PdAl5 (space group I4/mcm) was studied in r2SCAN+SOC, where its average DOS within approximately ±0.4 eV of the Fermi level equals 0.250 states/eV per atom. Nb14VSn (space group P4/mmm) was studied in optB88-vdW, where its average DOS within approximately ±0.4 eV of the Fermi level equals 1.167 states/eV per atom. Lead on the tantalum site in tantalum(IV) sulfide (space group R-3m, #166) (1 out of 8) was studied in HSE06+D3(BJ), where its average DOS within approximately ±0.4 eV of the Fermi level equals 0.362 states/eV per atom. A neutral vacant scandium site (11-fold site) in Sc6PtSe2 (space group P-62m, #189) (27-atom supercell) was studied in r2SCAN+SOC, where its average DOS within approximately ±0.4 eV of the Fermi level equals 0.938 states/eV per atom. Silicon on the tin site (next to 3 Ge and 1 Sn) in Sn2Ge3 (space group Cm, #8) (1 out of 12) was studied in DFT-LDA, where its average DOS within approximately ±0.4 eV of the Fermi level equals 0.087 states/eV per atom. Within optB88-vdW, bromine on the selenium site (site 5 of 7) in Hf3ZrSe7Te (space group P3m1, #156) (1 out of 21) is found to have an average DOS within approximately ±0.4 eV of the Fermi level of 0.269 states/eV per atom. A neutral zinc antisite on the titanium site (next to 3 N) in Ti3ZnCN (space group P-3m1, #164) (48-atom supercell) was studied in DFT-LDA, where its average DOS within approximately ±0.4 eV of the Fermi level equals 0.494 states/eV per atom. A neutral oxygen interstitial in La2AgCu3As4 (space group P-4m2, #115) (30-atom supercell) was studied in DFT (PBEsol), where its average DOS within approximately ±0.4 eV of the Fermi level equals 0.233 states/eV per atom. A neutral vacant hafnium site in Hf2CSi (space group P6_3/mmc, #194) (32-atom supercell) was studied in HSEsol, where its average DOS within approximately ±0.4 eV of the Fermi level equals 0.245 states/eV per atom. Tin on the nickel site in beta-nickel monoaluminide (1 out of 16) was studied in DFT-LDA, where its average DOS within approximately ±0.4 eV of the Fermi level equals 0.362 states/eV per atom. Within DFT (PBEsol), palladium on the platinum site (next to 12 Pt) in Pt7Cu (space group Fm-3m, #225) (1 out of 28) is found to have an average DOS within approximately ±0.4 eV of the Fermi level of 1.168 states/eV per atom. Within HSE06 hybrid DFT, YHfZn2 (space group P4/mmm, #123) is found to have an average DOS within approximately ±0.4 eV of the Fermi level of 0.479 states/eV per atom. Within r2SCAN meta-GGA, Mo substituting for Sn in Ti3Sn (space group Pm-3m) (1 in 8) is found to have an average DOS within approximately ±0.4 eV of the Fermi level of 1.231 states/eV per atom. Within r2SCAN meta-GGA, Pt2Au2Mg3Ag (space group R-3m) (remark: doubtful) is found to have an average DOS within approximately ±0.4 eV of the Fermi level of 0.388 states/eV per atom. Within r2SCAN+SOC, a neutral boron interstitial in HfTiGe (space group I4/mmm, #139) (30-atom supercell) is found to have an average DOS within approximately ±0.4 eV of the Fermi level of 0.690 states/eV per atom. A neutral Se interstitial in Cu2ZnAlSe4 (space group I-42m) (32-atom cell) was studied in GAM, where its average DOS within approximately ±0.4 eV of the Fermi level equals 0.476 states/eV per atom.